First-principles data

compound  space group  functional  remark  bulk modulus B0 [GPa]
FrRbTiCl6  F-43m  HSE06  -  9
SrY3Zn2  P4/mmm  PBEsol  -  39
Fe4Pt5  I4/mmm  MACE-MPA-0 (machine-learned potential)  doubtful: the cell is unstable against strain in DFT  209
Hf2TaWS4Se4  C2/m  rVV10  -  42
LiZrPdIn  F-43m  PBEsol  -  117
Ti2CoAl8  P4/mmm  MACE-MPA-0 (machine-learned potential)  -  116
CrCo3Ni  Cm  PBEsol  doubtful  235
K2TaRuO6  Fm-3m  PBEsol  doubtful  195